DFT results

crystal & space group & case & method & remark & result \\
\hline
complex-formation equilibrium Co(C$_{2}$O$_{4}$)(H$_{2}$O)$_{4}$⁺ + C$_{2}$O$_{4}$²⁻ = Co(C$_{2}$O$_{4}$)$_{2}$(H$_{2}$O)$_{2}$⁻ + 2 H$_{2}$O in aqueous medium & - & ligand, in any protonation state: oxalate & ωB97M-V/C-PCM//B3LYP-D4 with no outer waters & the same calculation in ωB97M-V/SMD missed its lab check & log10 of the binding constant at 25 °C 32.3 \\
rhombohedral lanthanum aluminum oxide & R$\bar{3}$c, rhombohedral & beryllium incorporated on the lanthanum sublattice (Be$_\text{La}$) & DD-RSH-CAM & r2SCAN misplaces the host's 4f levels; a charge may not be stable; the carriers may be the host's own; the host's gap may be too wide; this method missed its lab check & transition level above valence band (+1/0) 1.29 eV; transition level below conduction band (+1/0) 5.12 eV \\
V_O close to the interface of SiO$_{2}$ with unstrained Si$_{0.75}$Ge$_{0.25}$(001) & - & 3.1 Å into the amorphous SiO2 from interface 1, at a site bonded to 2 Si & HSE06 hybrid DFT & one site in one model & net spin moment (charge state 0) 0.00 μB; shortest distance across the vacancy, Si-Si (charge state 0) 2.47 Å \\
4H-SiC(0001), with one H on each top Si atom & - & band of the antisymmetric C-H stretch of CH3 bonded to N (the 2nd highest in wavenumber of 3 such; 3 modes per cell) at the reacting site after the step Si-H* + Hf(NMe2)4 → Si-Hf(NMe2)3* + HNMe2, 1.0 nm² cell & GGA-PBEsol & the product may have lower forms & harmonic wavenumber (intensity-weighted mean) 2975 cm-1 \\
transfer of one hydrogen atom from N$_{2}$H$_{4}$* to the surface, leaving NH$_{2}$NH*, on Ir(111) initially covered with 1.9 Cp rings/nm² & - & 1.61 nm² cell & rev-vdW-DF2 & not checked against measurements; the layer has a lower arrangement that the search missed & reaction energy (each species adsorbed separately) -0.22 eV \\
SiHCl$_{3}$(ads) → SiCl$_{3}$(ads) + H(ads) on Mo$_{3}$Si(110) (Si termination, C precoverage 8.9 nm⁻²) & - & 1.35 nm² cell & harmonic transition-state theory on r2SCAN+rVV10//rev-vdW-DF2 & the same calculation in rev-vdW-DF2 missed its lab check on clean surfaces' barriers; the surface itself rearranges; may include a further rebuilding of the surface; any barrier to entering the layer is left out & log10 of the reaction probability per collision from the gas (300 °C, if the layer doesn't block it) -5.0 \\
hexagonal lanthanum(III) oxide & P$\bar{3}$m1, trigonal & zinc incorporated on the lanthanum sublattice (Zn$_\text{La}$), charge +1, spin 1, about Cs symmetry, nucleus: La with 7 O at 2.35 to 2.81 Å, 2.76 Å from the atom with the most spin, mean of 2 alike & HSE06 hybrid DFT & a lower, rearranged state exists & net spin on the atom (in its Voronoi cell) -0.005 electrons; net p spin on the atom (in its PAW sphere) -0.001 electrons; net d spin on the atom (in its PAW sphere) -0.002 electrons \\
clean (101) face of TiO$_{2}$ in the anatase structure & - & surface Ti atom (bonded to 5 O, and to F of the adsorbate; 0.7 Å below the adsorbate-free surface's top heavy atom; one of 2 alike) beside intact adsorbed ClF3, coverage 0.86 per nm² & PBEsol ΔSCF on r2SCAN+rVV10 geometries & its lab check passed, but had no case like this; its calibration, in a metal, may not carry over; at best metastable, as a reacted form is lower; less sure for a transition metal in a compound & core-level Ti 2p3/2 binding energy (from the vacuum level of the adsorbate-free surface, calibrated to one measured line) 462.99 eV \\
clean Cu(111) surface after addition of 4.6 H/nm² & - & recoil ejection of CuH from the surface, kick along the outward normal to the group CuH as a whole with ligands that it shared with its neighbours, which has 9 Cu-Cu, 1 Cu-H and 2 H-Cu bonds to the surface and whose Cu lies 0.91 Å below the highest atom, 0.66 nm² cell at 0 K, one trajectory after a recoil of 5.276 eV & r2SCAN molecular dynamics & - & force pulling the CuH back (at 13.99 fs) 0.82 eV/Å; force pulling the CuH back (at 27.17 fs) 0.76 eV/Å; force pulling the CuH back (at 40.34 fs) 1.88 eV/Å; force pulling the CuH back (at 57.94 fs) 2.15 eV/Å; force pulling the CuH back (at 75.54 fs) 1.90 eV/Å; force pulling the CuH back (at 102.15 fs) 0.22 eV/Å \\
vacancy on the Ga site near the interface of Al$_{2}$SiO$_{5}$ and GaN (0001) & - & 1.5 Å into the GaN from interface 2, the N face, (000-1), of GaN against Al2SiO5, at a site bonded to 4 N & HSE06 hybrid DFT & one site in one model; this method missed its lab check & isotropic N-14 hyperfine coupling of the atom with the most spin (charge state -1) 17.2 MHz \\
gaseous Cu(nacnac)(C2H4)⁻ & - & doublet, rearranged, anion of: (N,N'-dimethyl-2,4-pentanediiminato)(ethylene)copper & ωB97X-D3(BJ) & the ion is at best metastable & shortest Cu-N distance 2.027 Å; shortest Cu-C distance 1.988 Å \\
reaction Ru(dmbd)(CO)3* + O* → Ru(CO)3* + CH3C(CH2)C(CH3)CH2O* on Ru(10-15) & - & dmbd: 2,3-dimethylbutadiene & rev-vdW-DF2 & this method missed its lab check; the barrier may be far too high, as the path may not begin at the reactant's lowest pose & activation barrier from the separately adsorbed reactants 1.91 eV \\